Calculated properties

r2SCAN+SOC predicts that Hf₄Zr₂CN₅ [C2/m] has a N(E) within ~0.4 eV of EF of 0.277 states/eV per atom.
HSEsol gives the Fe₆PtPdNi₂ (110) surface [P4mm] (7.5 Å thick layer) a N(E) within ~0.2 eV of EF of 0.338 states/eV per atom, a spin polarisation near the Fermi level of -33.37 % and a largest on-site spin moment of 3.522 μB.
DFT (PBEsol) gives Hf substituting for Zr in Zr2Ti3Ir [R-3m] (1 in 8) a N(E) within ~0.4 eV of EF of 1.130 states/eV per atom.
DFT (LDA) gives ordered Sn₀.₅Ge₁.₅C₃ [R3m] a N(E) within ~0.4 eV of EF of 0.165 states/eV per atom.
hybrid DFT (HSE06) gives Hf₃Co₂Ga₄ [P-6] a bulk modulus B0 of 151 GPa.
DFT (r2SCAN) gives the (110) surface of Nb5Mo4Fe [P4/mmm] (9.0 Å film) a magnetic moment of 0.16 μ_B/atom.
mBEEF predicts that the (001) surface of Ba2CuO4 [I4/mmm] (19.1 Å film) has a WF of 3.37 eV.
DFT (PBEsol) gives neutral V_Hf (next to 1 C and 5 N) in Hf₅CN₄ [I4/mmm] (pure-element reservoirs, 50-atom supercell) (remark: doubtful) an E_f of 3.29 eV.
r2SCAN-L gives Bi_Pt in PtTeCl₂ [P2₁/m] (substitution level 1/8) a total spin moment ms of the cell of 1 μB and a largest on-site spin moment of 0.356 μB.
hybrid DFT (HSE06) predicts that the (010) surface of FeRhS4 [P21/c] (11.0 Å film) (remark: doubtful: it includes the strain energy of another functional's geometry) has a surface energy γ of 0.18 J m-2.
MACE-MPA-0 (machine-learned potential) gives the (11-20) surface of Mg2CdHgSe4 [P3m1] (4.3 Å film) a surface energy γ of 0.25 J m-2.
OFR2 gives AuCu3 [I4/mmm] a N(E) within ~0.2 eV of EF of 0.290 states/eV per atom and an average Fermi velocity of 10.28 10⁵ m/s.